SrSnBr$_{6}$ (Fm$\bar{3}$m) by GLLB-SC => conduction-band effective mass 0.42 mₑ
BaLaO2Cl (P4mm) by PBEsol => conduction-band effective mass 0.53 mₑ
La2NSeF (C2/m) by PBEsol => conduction-band effective mass 0.85 mₑ
chalcopyrite ZnSiN$_{2}$ by r2SCAN => conduction-band effective mass 0.35 mₑ
Cu$_{3}$VS$_{3}$Se (R3m) by TASK => conduction-band effective mass 2.00 mₑ
ordered Hf$_{0.75}$Zr$_{0.25}$O$_{2}$ (P1) by vdW-DF => conduction-band effective mass 1.48 mₑ
NaLiMgCl$_{4}$ (P2/m) by r²SCAN+D3(BJ) => conduction-band effective mass 0.41 mₑ
Rb$_{2}$LaYO$_{4}$ (P2/m) by SCAN => conduction-band effective mass 0.63 mₑ
PbCd$_{2}$SeTe$_{2}$ (Cm) by r2SCAN => conduction-band effective mass 0.36 mₑ
Mg$_{2}$SiTe$_{4}$ (I$\bar{4}$2m) by LDA => conduction-band effective mass 0.65 mₑ
YAgS$_{2}$ (C2) by r2SCAN => conduction-band effective mass 0.51 mₑ
InGa$_{3}$As$_{2}$Sb$_{2}$ (Pm) by HSE06 => conduction-band effective mass 0.04 mₑ
CdHg$_{2}$Be$_{2}$O$_{5}$ (R3m) by HSE06 => conduction-band effective mass 0.22 mₑ
MgZn4O5 (I4/m) by PBEsol => conduction-band effective mass 0.22 mₑ
MgCu$_{2}$SiTe$_{4}$ (I$\bar{4}$2m) by LDA (remark: doubtful) => conduction-band effective mass 0.28 mₑ
CsKIn2O2 (Cm) by LDA => conduction-band effective mass 0.45 mₑ